Simulation summary

r²SCAN gives orthorhombic Ge₂Sn₅Si (space group Cmm2) (-3% isotropic strain within the (001) plane) (remark: without LO-TO splitting) a highest zone-center phonon frequency of 359 cm⁻¹.